According to r2SCAN on r2SCAN+rVV10 geometries, a Pca2_1 HfO2 (001) slab in vacuum (6 cation layers) (polar axis c, 1×2 cell, with 2 × (OH⁻ added on the positive face and H⁺ added on the negative face), doped with 1 Al for Hf and 1 F for O per 52 Å² cell, dopants in the outermost cation layer at the polarization's positive face) (remark: not checked against measurements) has a solution energy (taking up corundum and HF and giving off monoclinic HfO2 and H2O) of -1.320 eV per Al.